Calculated properties

| crystal | system | theory | remark | result |
|---|---|---|---|---|
| amorphous Ga-Zn oxide (Ga:Zn = 1:2) | mean spectrum of 8 random O atoms, defect-free, quenched sample 7, 1 eV broadening, energy scale calibrated to ZnO's measured peak | r2SCAN with half a core hole | not checked against measurements; a learned potential made the glass | peak photoabsorption cross section in the single-peaked O K-edge spectrum 1.12 Mb |
| diffusion of the pair of substitutional Cl and a vacancy on Ni sites along the Σ7 (321)[-111] symmetric tilt grain boundary in CsCl-type NiAl | - | RPBE | not checked against measurements; a path might leave an antisite behind | ΔEm ([-111]) 1.89 eV; ΔEm ([1-45]) 2.15 eV; lowest activation energy for migration along the boundary minus that in the bulk -0.69 eV; migration barrier in the easiest direction minus the bulk's, plus the segregation energy -2.29 eV |
| amorphous Al2O3 film on amorphous InGaZn4O7 | O vacancy (charge 0; 1.4 Å into the amorphous InGaZn4O7 from the interface; nearest its centre are Zn at 1.7 Å, Zn at 1.8 Å and In at 2.2 Å) in a stack | PBEsol on HSE06 geometries | atoms' shifts narrowly missed their lab check; one small model of the interface | defect-induced initial-state O 1s core-level shift for one atom 2.9 Å from the defect center 0.18 eV; initial-state O 1s BE shift due to the defect for the atom with the lower of 2 distinct values 3.1 Å from its center 0.02 eV; initial-state contribution to the defect-induced O 1s binding-energy shift ΔEB of an individual atom 3.1 Å from the defect center (algebraically higher of 2 distinct shifts at that distance) 0.21 eV; initial-state O 1s BE shift due to the defect for the atom with the lower of 2 distinct values 3.2 Å from its center -0.08 eV; initial-state contribution to the defect-induced O 1s binding-energy shift ΔEB of an individual atom 3.2 Å from the defect center (algebraically higher of 2 distinct shifts at that distance) 0.05 eV; defect-induced initial-state Al 2p core-level shift for one atom 3.3 Å from the defect center 0.06 eV |
| non-crystalline In–Ga–Zn oxide with [In]:[Ga]:[Zn] = 3:2:1 | In atom (bonded to 6 O; 3.71 Å from the defect) at an O vacancy holding one H (charge +1; as H on metal; the missing O was bonded to 4 In; nearest metals In at 2.0 Å, In at 2.2 Å, In at 2.2 Å, In at 2.3 Å and Ga at 3.3 Å) | HSE06 on r2SCAN geometries | such values missed their lab check, which had only other elements; a learned potential made the glass | C_Q(¹¹⁵In) 273 MHz |